Simulation summary

Calculations on ZnTiF6 [Fm-3m] with PBEsol yield a Voigt–Reuss–Hill shear modulus of 35.17 GPa, a Young's modulus (Voigt–Reuss–Hill average) of 93.91 GPa, an elastic constant C11 of 202.1 GPa, an elastic constant C12 of 41.15 GPa and an elastic constant C44 of 18.67 GPa. Calculations on RuCoPt2Al6 intermetallic [No. 156] with SevenNet-0 (machine-learned potential) yield an elastic constant C44 of 31.43 GPa, a ν_H of 0.379, a polycrystalline longitudinal sound velocity of 4.981 km/s, a transverse wave speed c_T in a polycrystalline solid of 2.196 km/s and a θ_D from elastic constants of 296.1 K. With PET-OMat-S (machine-learned potential), we obtain for Mg3Be2Se2Te3 [No. 160] ((0001) plane strained biaxially by +2%) an elastic strain energy of 5.155 meV per atom and an average in-plane stress (σ_xx + σ_yy)/2 (tensile > 0) of 1.495 GPa. With MACE-MPA-0 (machine-learned potential), we obtain for ordered SrSn0.5Ge0.5P2 [No. 82] (remark: without LO-TO splitting) a top zone-centre optical mode of 367 cm^-1. With PET-OMat-S (machine-learned potential), we obtain for MnCo2Zn intermetallic [No. 225] a bulk modulus K of 169 GPa. Calculations on Cr4ZrSe8 [P-3m1] (+2.25% biaxial strain in the (0001) plane, other dimensions held) with OFR2 yield a magnetization M of 0.88 μB per atom. Calculations on C5FeO5 [No. 15] (pressurized to 1.5 GPa) with M06-SX yield a calculated direct gap E_g,dir of 5.214 eV. Calculations on titanite-type CaGe2O5 [C2/c] with HSE06 yield a calculated direct gap E_g,dir of 4.660 eV.